Calculated properties

1. otherwise H-terminated Si(001)-2×1, band of the antisymmetric Si-H stretch of SiH2 bonded to Cl and Si (one mode per cell) at the reacting site after the step SiH2Cl2(g) → SiH2Cl* + Cl* (at the two atoms of one dimer (bare Si and bare Si)), 2.4 nm² cell: DFT-PBEsol (remark: not checked against measurements; the product may have lower forms; rough, from few k-points) absolute IR intensity A per cell (E ∥ surface, both directions summed) 79 km/mol
2. SiO2(101) (α-cristobalite, 4.9 single silanols/nm²), band of the O-H stretch of hydrogen-bonded OH bonded to Si (one mode per cell) at the reacting site after the step Hf-O-H* + SiH3(NiPr2) → Hf-O-SiH3* + HNiPr2 (earlier: HfCl4 binds at O-H and loses Cl as HCl, then H2O replaces the grafted group's Cl with OH, releasing HCl (three times)), 1.6 nm² cell: r2SCAN+rVV10 (remark: not checked against measurements; the product may have lower forms) infrared intensity per cell for polarization perpendicular to the surface 250 km/mol
3. β-phase Si3N4 (0001) surface with areal densities of 6.0 NH2/nm² and 6.0 NH/nm², band of the antisymmetric N-H stretch of hydrogen-bonded NH2 bonded to Si (one mode per cell) at the reacting site before the step N-MoF5* + NH3 → N-MoF4(NH2)* + HF (earlier: MoF6 binds at N-H and loses F as HF; one surface proton had also moved), 1.5 nm² cell: r2SCAN+rVV10 (remark: not checked against measurements) infrared intensity per cell for polarization perpendicular to the surface 11 km/mol